| compound | symmetry | case | method | remark | result | expt. |
|---|---|---|---|---|---|---|
| In₂SbSe | P4/mmm | - | r2SCAN meta-GGA | - | formation energy -0.36 eV per atom | - |
| KRhS₂ | R3̄m | - | PBEsol+DMFT | - | largest lasting moment of a d shell in the paramagnet 0.000 μB; largest instantaneous moment of a d shell 1.150 μB | - |
| SrHgF4 | P4/mmm | - | DFT (PBEsol) | - | refractive index at 193 nm 1.518; extinction coefficient at 193 nm 0.728; long-wavelength refractive index (mean over directions) 1.706; birefringence (extraordinary less ordinary index) -0.039 | - |
| ordered Ba₀.₅Sr₀.₅Ga₂O₄ | P3̄1m | - | r2SCAN+D4 | - | mean electron effective mass 0.36 electron masses | - |
| Sr₄Te₃ | R3̄m | uniaxially strained by +2% along [112̄0] | r2SCAN meta-GGA | - | lattice constant c 45.84 Å; density 4.155 g/cm³; mean distance to the nearest neighbour 3.331 Å; shortest distance from Te to its first shell of neighbours 3.323 Å; longest distance from Te to its first shell of neighbours 3.362 Å; mean transverse strain -0.511 % | - |
| BaZrP₂O₈ | P3̄m1 | - | r2SCAN+D3(BJ)-ATM | - | formation energy -3.09 eV per atom | - |
| ordered In₀.₂₅Ga₀.₅Al₀.₂₅Sb | P4̄2m | under biaxial strain of +1% in the (001) plane | r2SCAN meta-GGA | - | energy relative to the unstrained cell 1.538 meV/atom; mean in-plane stress, positive in tension 0.794 GPa | - |
| AlAgCu₄ | F4̄3m | - | r2SCAN meta-GGA | - | lowest optical phonon at the zone centre (negative if imaginary) 66.96 cm⁻¹ | - |
| In₃BAs₃Sb | Pmm2 | - | DFT (PBEsol) | - | lowest optical phonon at the zone centre (negative if imaginary) 30.37 cm⁻¹ | - |
| TaIrSi | F4̄3m | - | DFT (PBEsol) | - | mean electron effective mass 0.24 electron masses | - |
| KPN₂ | Fd3̄m | - | r2SCAN meta-GGA | - | mean electron effective mass 0.48 electron masses | - |
| BaSrZnO₂Br₂ | Cm | - | r2SCAN meta-GGA | - | formation energy -2.44 eV per atom | - |
| La₂PdGa | Amm2 | - | SevenNet-l3i5 (machine-learned potential) | doubtful: it relaxed to a cell whose proportions differ from the given one's by over 8% | formation energy -0.72 eV per atom | - |
| zinc silicon nitride | R3m | constrained to the ZnGeN₂ lattice | DFT (PBEsol) | - | calculated smallest direct gap 0.284 eV | - |
| Hf₂Sn | Fmmm | - | r2SCAN meta-GGA | - | lattice constant a 5.180 Å; lattice constant b 5.179 Å; lattice constant c 9.692 Å; density 12.15 g/cm³; mean distance to the nearest neighbour 3.039 Å; mean distance from Hf to its 14 nearest neighbours 3.254 Å | - |
| Ti₃CuN | P6₃/mmc | constrained to the Ti₃AuN lattice | r2SCAN meta-GGA | doubtful | resistivity from phonons at 300 K (in the basal plane) 99.09 μΩ cm; resistivity from phonons at 300 K (along c) 76.36 μΩ cm; electron-phonon coupling constant λ 0.281; electrons' mean free path at 300 K 2.849 nm | - |
| HfV₄Se₁₀ | P3̄m1 | - | r2SCAN+rVV10 | without LO-TO splitting | highest zone-center phonon frequency 299 cm⁻¹ | - |
| LiZn₂InO₄ | I4̄2m | - | HSE06 hybrid DFT | - | calculated band gap 2.67 eV | - |
| CsK₃AuCl₃ | Pm3̄m | under biaxial strain of -3% in the (111) plane | HSE06 hybrid DFT | - | calculated band gap 4.48 eV | - |
| triiron silicide | Fm3̄m | ε = -3.6% along [110], all other strain components zero | r2SCAN meta-GGA | without LO-TO splitting | highest zone-center phonon frequency 390 cm⁻¹ | - |
| Mg₅ZnS₂Se₂Te₂ | P1 | - | r2SCAN+D4+SOC | - | volume 26.3 Å³ per atom | - |
| TiOsP | P6̄2m | - | r2SCAN meta-GGA | - | lattice constant a 6.226 Å; lattice constant c 3.709 Å; density 10.77 g/cm³; mean distance to the nearest neighbour 2.450 Å | a = 6.285, c = 3.625 Å (ordered Fe2P type) |
| NiTaF₆ | Fm3̄m | - | PET-OMat-S (machine-learned potential) | - | lowest optical phonon at the zone centre (negative if imaginary) -40.46 cm⁻¹ | - |
| Ir₂Ni | P3̄m1 | uniaxially strained by -1% along [112̄0] | HSE06 hybrid DFT | - | net magnetic moment 0.35 μB per atom | - |
| TaTiW₆ | Cmmm | - | HSE06 hybrid DFT | - | calculated band gap 0.00 eV | - |
| BeAgVO4 | I-4 | - | PBEsol+U | - | calculated smallest direct gap 2.088 eV | - |
| Sb3S2 | R-3m | - | r2SCAN meta-GGA | without LO-TO splitting | highest zone-center phonon frequency 220 cm⁻¹ | - |
| ordered MgGa₁.₅Al₀.₅O₄ | R3m | under biaxial strain of -2.25% in the (0001) plane | DD-r2SCANH | - | calculated smallest direct gap 6.838 eV | - |
| Li₂CaOSe | P4/mmm | - | DFT (PBEsol) | - | bulk modulus 65 GPa | - |
| NbMoB₂ | Pmc2₁ | - | PET-OMat-S (machine-learned potential) | - | shear modulus (Hill average) 171.0 GPa; Young's modulus (Hill average) 423.4 GPa; Poisson's ratio (Hill average) 0.238; longitudinal speed of sound in a polycrystal 7.907 km/s; transverse speed of sound in a polycrystal 4.635 km/s; elastic Debye temperature 688.3 K | - |
| ordered Mg₀.₄Zn₀.₆O | I4/mmm | under biaxial strain of +3% in the (001) plane | r2SCAN meta-GGA | - | lattice constant a 3.096 Å; lattice constant c 20.67 Å; density 5.446 g/cm³; mean distance to the nearest neighbour 2.063 Å; shortest distance from Zn to its first shell of neighbours 2.066 Å; longest distance from Zn to its first shell of neighbours 2.189 Å | - |
| Hf2GaSb3 | P-4m2 | - | r2SCAN meta-GGA | - | formation energy -0.51 eV per atom | - |